Compound & System & Theory & Remark & Result \\
\hline
gas-phase reaction Hf(MeCp)2(CH3)2 + cyclo[NHSiH2NHSiH2] → Hf(NHSiH2NHSiH2CH3)(MeCp)2(CH3) & second reactant: a molecular model of a silazane ring of two Si; surface modeled: silicon nitride & ωB97M-V//ωB97X-D3(BJ) & not checked against measurements; a structure keeps a stray imaginary mode & ΔH‡ (298 K, singlet path, vs. separated reactants) 45.9 kJ/mol \\
the gas-phase oxidative addition PtCl2(CO) + HBr → PtHBrCl2(CO) & - & PBE0-D3(BJ)//ωB97X-D3(BJ) & the same calculation in ωB97M-V missed its lab check on activation energies & ΔH‡ (298 K, singlet path, vs. separated reactants) -14.9 kJ/mol \\
bimolecular gas-phase abstraction step F + Ta(CH₃O)₅ → Ta(CH₃O)₄(HCHO) + HF & - & r²SCAN-D4//ωB97X-D3(BJ) & the same calculation in ωB97M-V missed its lab check on activation energies; the saddle lies below the separated products & activation enthalpy at 298 K relative to the separated reactants on the doublet surface -226.5 kJ/mol \\
reaction of MoO₂(CH₃O)Cl with CH₃OH to form MoO₂(CH₃O)₂ and HCl in the gas phase & - & PW6B95-D3(BJ)//ωB97X-D3(BJ) & the same calculation in ωB97M-V missed its lab check on activation energies & ΔH‡ (298 K, singlet path, vs. separated reactants) 27.0 kJ/mol \\
gas-phase reaction Mo(cyclo[CH2CHCHCHCHCHCH])(CO)2 + Si(OH)(OSiH3)3 → MoH(OSi(OSiH3)3)(cyclo[CH2CHCHCHCHCHCH])(CO)2 & second reactant: a molecular model of a lone silanol; surface modeled: silica & PW6B95-D3(BJ)//ωB97X-D3(BJ) & not checked against measurements & ΔH‡ (298 K, singlet path, vs. separated reactants) -9.9 kJ/mol \\
gas-phase silylation Sc(Me-amd)Cp2 + SiH4 → Sc(SiH3)Cp2 + HMe-amd & HMe-amd: N,N'-dimethylacetamidine, Me-amd: N,N'-dimethylacetamidinate & PW6B95-D3(BJ)//ωB97X-D3(BJ) & not checked against measurements; the saddle lies below the separated products & ΔH‡ (298 K, singlet path, vs. separated reactants) 110.6 kJ/mol \\
the gas-phase protolysis Ga(C2H5)3 + CH3C(O)OH → Ga(CH3C(O)O)(C2H5)2 + C2H6 & - & PBE0-D3(BJ)//ωB97X-D3(BJ) & the same calculation in ωB97M-V missed its lab check on activation energies & ΔH‡ (298 K, singlet path, vs. separated reactants) -45.2 kJ/mol \\
the gas-phase ligand exchange Si(CH3)4 + SiH3N(CH3)2 → Si(CH3)3(N(CH3)2) + SiH3CH3 & - & ωB97M-V//ωB97X-D3(BJ) & not checked against measurements & ΔH‡ (298 K, singlet path, vs. separated reactants) 203.9 kJ/mol \\
the gas-phase protolysis AlCl2F + HF → AlClF2 + HCl & - & r²SCAN-D4//ωB97X-D3(BJ) & the same calculation in ωB97M-V missed its lab check on activation energies; the saddle lies below the separated products & ΔH‡ (298 K, singlet path, vs. separated reactants) -62.1 kJ/mol \\
O-atom transfer Pt(CH₂CHCH₂)₂(g) + N₂O(g) → PtO(CH₂CHCH₂)₂(g) + N₂(g) & - & CCSD(T)//ωB97X-D3(BJ) & the same calculation in ωB97M-V missed its lab check on activation energies; a far lower saddle may exist; its basis overbinds saddles with such heavy atoms, so the barrier is probably too low & ΔH‡ (298 K, singlet path, vs. separated reactants) 183.3 kJ/mol \\
the gas-phase protolysis WOCl3F + HCl → WOCl4 + HF & - & r²SCAN-D4//ωB97X-D3(BJ) & the same calculation in ωB97M-V missed its lab check on activation energies & ΔH‡ (298 K, singlet path, vs. separated reactants) 35.9 kJ/mol \\
gas-phase ligand-exchange reaction ZrHCl₃ + SiH₄ → ZrH₂Cl₂ + SiH₃Cl & - & ωB97M-V//ωB97X-D3(BJ) & not checked against measurements; the saddle lies below the separated products & ΔH‡ (298 K, singlet path, vs. separated reactants) 97.1 kJ/mol \\
reaction of AlHCl₂ with H₂ to form AlH₂Cl and HCl in the gas phase & - & CCSD(T)//ωB97X-D3(BJ) & the same calculation in ωB97M-V missed its lab check on activation energies; the saddle lies below the separated products & ΔH‡ (298 K, singlet path, vs. separated reactants) 144.7 kJ/mol \\
gas-phase oxidative addition Ru(cod)(CO)2 + H2O → RuH(cod)(OH)(CO)2 & cod: 1,5-cyclooctadiene & PW6B95-D3(BJ)//ωB97X-D3(BJ) & the same calculation in ωB97M-V missed its lab check on activation energies & ΔH‡ (298 K, singlet path, vs. separated reactants) 89.0 kJ/mol \\
gas-phase reaction MoH2Cp2 + Si(OCH3)(OSiH3)3 → MoH(CH3O)Cp2 + SiH(OSiH3)3 & second reactant: a molecular model of a methoxy group; surface modeled: silica & r²SCAN-D4//ωB97X-D3(BJ) & not checked against measurements & ΔH‡ (298 K, singlet path, vs. separated reactants) 169.9 kJ/mol \\
the gas-phase protolysis HfI4 + HBr → HfBrI3 + HI & - & PW6B95-D3(BJ)//ωB97X-D3(BJ) & the same calculation in ωB97M-V missed its lab check on activation energies & ΔH‡ (298 K, singlet path, vs. separated reactants) 16.9 kJ/mol \\
the gas-phase protolysis NbHF4 + H2 → NbH2F3 + HF & - & r²SCAN-D4//ωB97X-D3(BJ) & the same calculation in ωB97M-V missed its lab check on activation energies; the saddle lies below the separated products & ΔH‡ (298 K, singlet path, vs. separated reactants) 139.9 kJ/mol \\
reaction of gaseous SiH₂F₂ with SiH₄ to give two molecules of SiH₃F & - & PW6B95-D3(BJ)//ωB97X-D3(BJ) & not checked against measurements & ΔH‡ (298 K, singlet path, vs. separated reactants) 154.3 kJ/mol \\
the gas-phase protolysis Ga(CH3)3 + CH3C(O)OH → Ga(CH3C(O)O)(CH3)2 + CH4 & - & CCSD(T)//ωB97X-D3(BJ) & the same calculation in ωB97M-V missed its lab check on activation energies; its basis overbinds saddles with such heavy atoms, so the barrier is probably too low & ΔH‡ (298 K, singlet path, vs. separated reactants) -30.5 kJ/mol \\
gas-phase oxidative-addition pathway from PtCl₂(CO) + PH₃ to PtH(PH₂)Cl₂(CO) & - & ωB97M-V//ωB97X-D3(BJ) & this method missed its lab check on activation energies & ΔH‡ (298 K, singlet path, vs. separated reactants) -74.1 kJ/mol \\
the gas-phase protolysis Rh(EtCp)(chd) + PH3 → Rh(PH2)(chd) + EtCpH & EtCpH: 1-ethylcyclopentadiene, chd: 1,3-cyclohexadiene & ωB97M-V//ωB97X-D3(BJ) & this method missed its lab check on activation energies; the saddle lies below the separated products & ΔH‡ (298 K, singlet path, vs. separated reactants) 127.0 kJ/mol \\
gas-phase oxygen transfer Mo(EtCp)2 + N2O → MoO(EtCp)2 + N2 & - & PBE0-D3(BJ)//ωB97X-D3(BJ) & the same calculation in ωB97M-V missed its lab check on activation energies; a far lower saddle may exist & ΔH‡ (298 K, singlet path, vs. separated reactants) -60.3 kJ/mol \\
gas-phase oxidative-addition pathway from IrH(CO)₃ + Si₂H₆ to IrH(SiH₃)₂(CO)₃ & - & r²SCAN-D4//ωB97X-D3(BJ) & the same calculation in ωB97M-V missed its lab check on activation energies & ΔH‡ (298 K, singlet path, vs. separated reactants) 7.0 kJ/mol \\
the gas-phase protolysis NiCp2 + CH3C(O)OH → Ni(CH3C(O)O)Cp + CpH & - & ωB97M-V//ωB97X-D3(BJ) & this method missed its lab check on activation energies & ΔH‡(298 K) relative to separated reactants on the triplet surface 70.9 kJ/mol \\
gas-phase abstraction Cu(P(CH3)3)Cp + NH2 → Cu(P(CH2)(CH3)2)Cp + NH3 & - & PW6B95-D3(BJ)//ωB97X-D3(BJ) & the same calculation in ωB97M-V missed its lab check on activation energies & activation enthalpy at 298 K relative to the separated reactants on the doublet surface -15.8 kJ/mol \\
reaction of BBr₃ with HN(CH₃)₂ to form BBr₂N(CH₃)₂ and HBr in the gas phase & - & PBE0-D3(BJ)//ωB97X-D3(BJ) & the same calculation in ωB97M-V missed its lab check on activation energies & ΔH‡ (298 K, singlet path, vs. separated reactants) -34.2 kJ/mol \\
reaction of W(OH)₃F₃ with H₂O to form W(OH)₄F₂ and HF in the gas phase & - & PBE0-D3(BJ)//ωB97X-D3(BJ) & the same calculation in ωB97M-V missed its lab check on activation energies & ΔH‡ (298 K, singlet path, vs. separated reactants) 56.0 kJ/mol \\
gas-phase ligand-exchange reaction SnH(CH₃)₃ + BH₃ → SnH₂(CH₃)₂ + BH₂CH₃ & - & PBE0-D3(BJ)//ωB97X-D3(BJ) & not checked against measurements & ΔH‡ (298 K, singlet path, vs. separated reactants) 10.2 kJ/mol \\
protolytic ligand substitution of Co(CH₂CHCH₂)(CO)₃(g) with HN(CH₃)₂(g) that produces Co(N(CH₃)₂)(CO)₃(g) and releases CH₃CHCH₂(g) & - & ωB97M-V//ωB97X-D3(BJ) & this method missed its lab check on activation energies & ΔH‡(298 K) relative to separated reactants on the triplet surface 125.6 kJ/mol \\
gas-phase reaction Hf(CH3O)(MeCp)2(CH3) + HOSiH2OSiH2OH → Hf(OSiH2OSiH2OH)(MeCp)2(CH3) + CH3OH & path: proton relay through the neighboring OH; second reactant: a molecular model of a pair of neighbouring silanols; surface modeled: silica & PW6B95-D3(BJ)//ωB97X-D3(BJ) & not checked against measurements; the direct proton transfer may be lower & ΔH‡ (298 K, singlet path, vs. separated reactants) -11.4 kJ/mol \\
reaction of Zr(OH)₂Cl₂ with H₂O to form Zr(OH)₃Cl and HCl in the gas phase & - & PBE0-D3(BJ)//ωB97X-D3(BJ) & the same calculation in ωB97M-V missed its lab check on activation energies; the saddle lies below the separated products & ΔH‡ (298 K, singlet path, vs. separated reactants) 17.9 kJ/mol \\
gas-phase ligand exchange Pt(MeCp)Me3 + SiCl₄ = Pt(MeCp)Me2Cl + SiCl₃CH₃ & - & r²SCAN-D4//ωB97X-D3(BJ) & not checked against measurements; part of the path wasn't followed, so the barrier may be higher & ΔH‡ (298 K, singlet path, vs. separated reactants) 165.5 kJ/mol \\